DFT results

LiH (space group Fm-3m); r2SCAN+rVV10; zone-centre transverse optical phonon frequency 614 cm⁻¹ [measured: zone-centre TO phonon 590 cm⁻¹ (NaCl type, infrared reflectivity oscillator fit)]
BN (boron nitride) (space group F-43m); SCAN; zone-centre transverse optical phonon frequency 1047 cm⁻¹ [measured: zone-centre TO phonon 1055 cm⁻¹ (cubic, polycrystal, Raman scattering)]
indium antimonide-I; SCAN; zone-centre transverse optical phonon frequency 174 cm⁻¹ [measured: zone-centre TO phonon 185 cm⁻¹ (cubic)]
zinc-blende ZnSe (space group F-43m); HSE06+D3; zone-centre transverse optical phonon frequency 218 cm⁻¹ [measured: zone-centre TO phonon 206 cm⁻¹ (zincblende, 300 K)]
InTe (indium monotelluride) (space group Fm-3m); PBE+D3; zone-centre transverse optical phonon frequency 91.2 cm⁻¹
AlN (aluminum nitride) (space group F-43m); r2SCANh; zone-centre transverse optical phonon frequency 670 cm⁻¹ [measured: zone-centre TO phonon 655 cm⁻¹ (zincblende)]
diamond cubic silicon (space group Fd-3m); r2SCAN+rVV10; zone-centre transverse optical phonon frequency 521 cm⁻¹; longitudinal-optical (LO) phonon frequency at the Brillouin zone center 521 cm⁻¹ [measured: zone-centre TO phonon 520 cm⁻¹ (bulk, zero pressure, Raman), zone-centre LO phonon 520 cm⁻¹ (single crystal, wafer substrate, Raman)]
AlSb (aluminum antimonide) (space group F-43m); PET-OMAD, harmonic, on a structure that the potential relaxed and DFT didn't; zone-centre transverse optical phonon frequency 309 cm⁻¹ [measured: zone-centre TO phonon 319 cm⁻¹ (zincblende)]
rock-salt KCl (space group Fm-3m); BEEF-vdW; zone-centre transverse optical phonon frequency 130 cm⁻¹ [measured: zone-centre TO phonon 143 cm⁻¹ (300 K, absorption spectra)]
palmierite-type barium orthovanadate; PBE+D3 (remark: the highest polar mode's); zone-centre transverse optical phonon frequency 850 cm⁻¹
chalcopyrite zinc tin phosphide; r2SCAN (remark: the highest polar mode's); zone-centre transverse optical phonon frequency 356 cm⁻¹
MgO (magnesium oxide) (space group Fm-3m); PET-MAD, harmonic, on a structure that the potential relaxed and DFT didn't; zone-centre transverse optical phonon frequency 404 cm⁻¹ [measured: zone-centre TO phonon 398 cm⁻¹ (300 K, absorption spectra)]
tetragonal bismuth oxybromide; r2SCAN0 (remark: the highest polar mode's); zone-centre transverse optical phonon frequency 502 cm⁻¹
beta-lead fluoride; PBEsol; zone-centre transverse optical phonon frequency 109 cm⁻¹ [measured: zone-centre TO phonon 102 cm⁻¹ (fluorite, infrared-active F1u mode)]
rock-salt niobium carbide; RPBE; zone-centre transverse optical phonon frequency 505 cm⁻¹ [measured: zone-centre TO phonon 17 THz (zone-centre optical mode, TO and LO not distinguished)]
clausthalite (lead selenide); PET-OMAD, harmonic, on a structure that the potential relaxed and DFT didn't; zone-centre transverse optical phonon frequency 50.4 cm⁻¹ [measured: zone-centre TO phonon 5.5 meV (rock-salt)]
orthorhombic terbium manganite; revPBE (remark: the highest polar mode's); zone-centre transverse optical phonon frequency 532 cm⁻¹
B1 lanthanum monosulfide; revTPSS; zone-centre transverse optical phonon frequency 266 cm⁻¹
BaMnO3 (barium manganite) (space group P63mc); PBE+D3 (remark: the highest polar mode's); zone-centre transverse optical phonon frequency 589 cm⁻¹
pyrochlore yttrium dititanate; PBEsol (remark: the highest polar mode's); zone-centre transverse optical phonon frequency 530 cm⁻¹
YVO4 (space group I41/amd); PBE+D3 (remark: the highest polar mode's); zone-centre transverse optical phonon frequency 804 cm⁻¹
B1 barium selenide; LDA; zone-centre transverse optical phonon frequency 111 cm⁻¹ [measured: zone-centre TO phonon 100 cm⁻¹]
Cs2AgBiBr6 (cesium silver bismuth bromide) (space group Fm-3m); r2SCAN+D4 (remark: the highest polar mode's); zone-centre transverse optical phonon frequency 143 cm⁻¹
bunsenite (nickel oxide); r2SCAN0; zone-centre transverse optical phonon frequency 406 cm⁻¹ [measured: zone-centre TO phonon 401 cm⁻¹ (298 K, infrared absorption)]
orthorhombic potassium thioantimonate; r2SCAN+D3 (remark: the highest polar mode's); zone-centre transverse optical phonon frequency 376 cm⁻¹
anatase titanium dioxide; r2SCAN+D4 (remark: the highest polar mode's); zone-centre transverse optical phonon frequency 432 cm⁻¹
delafossite CuInO2 (space group R-3m); HSEsol (remark: the highest polar mode's); zone-centre transverse optical phonon frequency 638 cm⁻¹
rock-salt CaO (space group Fm-3m); LDA; zone-centre transverse optical phonon frequency 291 cm⁻¹ [measured: zone-centre TO phonon 295 cm⁻¹]
cubic europium(II) fluoride; PBE+D3; zone-centre transverse optical phonon frequency 169 cm⁻¹ [measured: zone-centre TO phonon 194 cm⁻¹ (fluorite, 298 K)]
bismuthinite (Bi2S3) (space group Pnma); PBE0 (remark: the highest polar mode's); zone-centre transverse optical phonon frequency 317 cm⁻¹
RbCoF3 (space group Pm-3m); AM05 (remark: the highest polar mode's); zone-centre transverse optical phonon frequency 356 cm⁻¹
orthorhombic aluminum tungstate; r2SCAN0 (remark: the highest polar mode's); zone-centre transverse optical phonon frequency 1097 cm⁻¹